Calculated properties

TlK2AsCl6 (No. 146) by r²SCAN+D4 (remark: without LO-TO splitting) -> top zone-centre optical mode 260 1/cm
In4Sb2S3 (No. 164) by r²SCAN+D3(BJ) (remark: without LO-TO splitting) -> top zone-centre optical mode 271 1/cm
In2GaAs3 (P3m1), on the lattice of In2GaP3 by GGA-PBEsol (remark: without LO-TO splitting) -> top zone-centre optical mode 288 1/cm
Ti2GeC MAX phase (P63/mmc) by GGA-PBEsol (remark: without LO-TO splitting) -> top zone-centre optical mode 646 1/cm
antifluorite K2O by GGA-PBEsol (remark: without LO-TO splitting) -> top zone-centre optical mode 206 1/cm
BaTiNb2O8 (P-3m1), +1.5% uniaxial strain along [11-20] by GGA-PBEsol (remark: without LO-TO splitting) -> top zone-centre optical mode 940 1/cm
RuMoNbTi (No. 216) by SevenNet-l3i5 (machine-learned potential) (remark: without LO-TO splitting) -> top zone-centre optical mode 212 1/cm
Cd3Hg3S2Se4 (P-3m1) by r²SCAN (remark: without LO-TO splitting) -> top zone-centre optical mode 256 1/cm
AlGa5P2As4 (No. 146), +3.6% axial strain in the [1-100] direction by GGA-PBEsol (remark: without LO-TO splitting) -> top zone-centre optical mode 401 1/cm
Be2HgCd2S5 (No. 160) by HSE (remark: without LO-TO splitting) -> top zone-centre optical mode 643 1/cm
ordered BiTeSe0.5S0.5 (No. 2), constrained to the Sb2Te2SeS lattice by GGA-PBEsol (remark: without LO-TO splitting) -> top zone-centre optical mode 257 1/cm
Al2SeS (P3m1), on the lattice of Ga2SeS by BEEF-vdW (remark: without LO-TO splitting) -> top zone-centre optical mode 458 1/cm
AlGaCaSe2S2 (No. 4), biaxially strained by +1.6% in the (010) plane by r²SCAN (remark: without LO-TO splitting) -> top zone-centre optical mode 441 1/cm
PdLaGe2Si (No. 107), +2% (100) biaxial strain, out-of-plane dimension fixed by GGA-PBEsol (remark: without LO-TO splitting) -> top zone-centre optical mode 325 1/cm
AuAgIn3Sn (Pmm2) by r²SCAN (remark: without LO-TO splitting) -> top zone-centre optical mode 146 1/cm
TiMo2Si3 (No. 38) by GGA-PBEsol (remark: without LO-TO splitting) -> top zone-centre optical mode 396 1/cm
Cu2HgSnSTe3 (Cm), at 4.5 GPa by r²SCAN (remark: without LO-TO splitting) -> top zone-centre optical mode 322 1/cm
FeCo2Ga (Fm-3m), +1.5% uniaxial strain along [111], other dimensions held by HSE (remark: without LO-TO splitting) -> top zone-centre optical mode 257 1/cm
TaSi (No. 62), -0.5% axial strain in the [001] direction by SevenNet-0 (machine-learned potential) (remark: without LO-TO splitting) -> top zone-centre optical mode 386 1/cm
HgO (P3221), +2.4% uniaxial strain along [0001] by LDA (remark: without LO-TO splitting) -> top zone-centre optical mode 567 1/cm
SrZn2PbTeSe3 (Pm) by PET-OMAD-S (machine-learned potential) (remark: without LO-TO splitting) -> top zone-centre optical mode 230 1/cm
PbTa2 (No. 139), -3.6% (110) biaxial strain, out-of-plane dimension fixed by HSE (remark: without LO-TO splitting) -> top zone-centre optical mode 195 1/cm
ZnAgPt2 (No. 123), at 6 GPa by AM05 (remark: without LO-TO splitting) -> top zone-centre optical mode 237 1/cm
Hf3SeS5 (No. 146) by r²SCAN+D3(BJ) (remark: without LO-TO splitting) -> top zone-centre optical mode 327 1/cm